At the r²SCAN+rVV10 level, NiAl(110) on Nb-ended Nb2AlC(0001) (211 MAX structure) shows a work of separation of 4.37 J/m², a work of adhesion (at most twice the metal's surface energy) of 4.00 J/m², a contact angle of 0 degrees and a spacing of 2.22 Å.
At the r²SCAN+rVV10 level, BaSe(100) (Fm-3m)/Sr4P2O(001) (I4/mmm), coincidence cell 2 shows a work of separation of 0.464 J/m², a shortest distance across of 3.07 Å and an interface dipole of -0.118 eV.